Simulation summary

TlCu2Br3 (Cmcm) (on the lattice of CsCu2Br3) was studied in GGA-PBE, where its reciprocal of the direction-averaged inverse hole effective mass equals 2.496 m0.
Within r2SCAN+D4, ordered InSe0.75S0.25 (#156) is found to have an average volume per atom of 29.0 Å³ per atom.
Within HSE06@PBE, Ga2AlAs3 (P3m1) (P3m1 order with 33% unlike pairs) is found to have a calculated band gap E_g of 1.16 eV.
delta-WN (#187) was studied in SevenNet-0 (machine-learned potential) (remark: without LO-TO splitting), where its highest Γ-point phonon frequency equals 309 1/cm.